Calculated properties

With r2SCAN+rVV10, we obtain for S$_2$I$_2$O$_{11}$ in P2$_1$/c, No. 14 a STH level depth of 2.47 eV and a self-trapping energy E$_{ST}$ of a hole of 0.92 eV.
With r2SCAN, against HSE06's band edges, we obtain for a B atom occupying a Si lattice site in HP3-SiS$_2$ a donor ionization energy ΔE$_D$ from the conduction band edge of 3.26 eV.
Calculations on ZnMgSe$_2$ in P$\bar{4}$m2, No. 115 with r2SCAN+rVV10, without spin-orbit coupling, at 300 K yield a conduction-band density of states effective mass of 0.17 m0 and a hole DOS mass of 2.63 m0.
Calculations on the (11$\bar{2}$0) face of MoMg$_3$O$_6$ in R$\bar{3}$, No. 148 with band alignment in G0W0 (on r2SCAN's bands) (remark: from the mean of two faces 0.6 eV apart; about 0.7 eV less on a face of like energy) yield a quasiparticle ionisation energy (IE) from G_0W_0 of 7.85 eV and a G0W0 electron affinity of the most stable surface of 3.43 eV.